Simulation summary

According to LAK on r2SCAN geometries, an O atom (bonded to 1 In and 2 Ga; 2.94 Å from the defect) at an O vacancy holding two H (charge +2; as one H on metal and a hydroxyl; the missing O was bonded to 2 In and 2 Zn; nearest metals In at 1.9 Å, In at 2.1 Å, Zn at 2.4 Å, Zn at 3.1 Å and Ga at 3.6 Å) in InGaZnO₄ in a low-density amorphous state at 5.53 g/cm³ (remark: such values missed their lab check; a learned potential made the glass) has a ¹⁷O C_Q of 5.44 MHz.
According to r2SCAN+rVV10, the reaction OH* + BuNH2 → C4H10N* + H2O (BuNH2 = butylamine) on amorphous HfO₂ with 6.7 OH/nm² (1.19 nm² supercell) (remark: one patch of a glass that a learned potential made) has a H–O separation at the saddle point for the bond that forms of 1.03 Å, a Hf–N separation at the saddle point for the bond that forms of 2.12 Å, a N–H separation at the saddle point for the bond that breaks of 1.61 Å, a Hf–O separation at the saddle point for the bond that breaks of 3.18 Å, a lower bound on ν_imag of the transition state of 46 cm^-1 and a ZPE(TS) − ZPE(separated reactants) of -0.02 eV.
According to ωB97M-V//r2SCAN+rVV10, the reaction [C2H3O2]* + Hf(MeCp)2Me(OMe) → Me* + [C2H3O2]Hf(MeCp)2(OMe) (Hf(MeCp)2Me(OMe) = methoxo(methyl)bis(methylcyclopentadienyl)hafnium) at a full inhibitor layer of acetic acid (bound by AcOH + OH* → C2H3O2* + H2O; 3.4 per nm²) on amorphous SiO2 with 4.1 OH per nm² (1.45 nm² cell) (remark: not checked against measurements; one patch of a glass that a learned potential made; the slab has a lower form) has a reaction energy to the adsorbed products, relative to the separated reactants of -1.62 eV.
At the harmonic transition-state theory on r2SCAN+rVV10//rev-vdW-DF2 level, the reaction CH3C* + O* → CH2C* + OH* on Ru(10-15) (remark: the same calculation in rev-vdW-DF2 missed its lab check on barriers) shows a base-10 logarithm of the per-site forward rate constant in s⁻¹ at 200 °C and unit coverages of 0.4, a base-10 logarithm of the per-site forward rate constant in s⁻¹ at 300 °C and unit coverages of 2.4, a base-10 logarithm of the per-site forward rate constant in s⁻¹ at 400 °C and unit coverages of 3.9 and a log10 of the reverse rate constant in s⁻¹ at 300 °C, per site at unit coverages of 1.6.
According to ωB97M-V//ωB97X-D3(BJ), the gas-phase dissociative electron attachment e⁻ + AlMe(OiPr) → Al(OiPr) + CH3⁻ (remark: not checked against measurements) has a thermochemical threshold E_th(0 K) of 1.19 eV.
At the ωB97M-V/SMD//B3LYP-D4 with 12 explicit outer waters level, the aqueous half-reaction [Cu(CH3O3S)(H2O)5]⁺ + e⁻ ⇌ [Cu(CH3O3S)(H2O)3] + 2 H2O (ligand, in any protonation state: methanesulfonate) (remark: the method's mean absolute error on like measurements is 0.19 V) shows a standard reduction potential on the SHE scale of 0.07 V.
According to DFT-HSE06, the O self-interstitial in alpha-alumina (global-minimum configuration found for each charge state) (remark: not checked against measurements) has a ΔE_f (q = -2, E_F = E_VBM) at a hydrostatic volume change ΔV/V_0 = -1.5% of 278 meV, a ΔE_f (q = -2, E_F = E_VBM) at a hydrostatic volume change ΔV/V_0 = +1.5% of -280 meV, a formation energy at -2% (001) biaxial strain relative to the unstrained crystal, charge state -2, Fermi level at the valence band maximum of 612 meV, a formation energy at +2% (001) biaxial strain relative to the unstrained crystal, charge state -2, Fermi level at the valence band maximum of -1046 meV, an E_form(ε = -1%) − E_form(ε = 0), uniaxial σ ∥ [100], q = -2, E_F = E_V, lowest-energy orientation of 87 meV and an E_form(ε = +1%) − E_form(ε = 0), uniaxial σ ∥ [100], q = -2, E_F = E_V, lowest-energy orientation of -196 meV.
According to optB88-vdW//rev-vdW-DF2, PF₃ adsorbed on N-precovered Mo(110) with 4.6 N atoms per nm² (surface cell area 1.75 nm²) (remark: the same calculation in rev-vdW-DF2 missed its lab check on clean surfaces; the search may have missed a lower arrangement of the layer; the clean surface's cell may differ in width) has a change in E_ads with respect to the pristine surface (positive = less strongly bound) of -0.06 eV.